At the transition-state theory on r2SCAN+rVV10 level, the reaction O-Ta(NMe2)4* + H2O2 → O-Ta(NMe2)3(OOH)* + HNMe2 (co-reactant's ligand exchange; following O-H* + Ta(NMe2)5 → O-Ta(NMe2)4* + HNMe2; the grafted Ta is bonded to one O of the surface) on (101) face of α-cristobalite (SiO₂) bearing 4.9 single silanols (≡Si–OH) per square nanometre (cell area 1.63 nm²) (remark: this method missed its lab check on barriers; a lower path may exist) shows a common logarithm of the rate coefficient in s⁻¹ for reaction from the adsorbed state at T = 100 °C of 9.7, a common logarithm of the rate coefficient in s⁻¹ for reaction from the adsorbed state at T = 200 °C of 10.3, a common logarithm of the rate coefficient in s⁻¹ for reaction from the adsorbed state at T = 300 °C of 10.7 and a common logarithm of the rate coefficient in s⁻¹ for reaction from the adsorbed state at T = 400 °C of 11.0.
At the transition-state theory on r2SCAN+rVV10 level, the reaction N-SiH2(NEt2)* + NH2 → N-SiH2(NH2)* + NEt2 (ligand's substitution by a radical; following N-H* + SiH2(NEt2)2 → N-SiH2(NEt2)* + HNEt2; the grafted Si is bonded to one NH of the surface) on β-Si₃N₄(0001) bearing 6.0 NH₂ groups and 6.0 NH groups per nm² (1.50 nm² supercell) (remark: not checked against measurements) shows a log10 of the rate constant in s⁻¹ from the start of the path at 300 °C of 9.1 and a log10 of the rate constant in s⁻¹ from the start of the path at 400 °C of 9.4.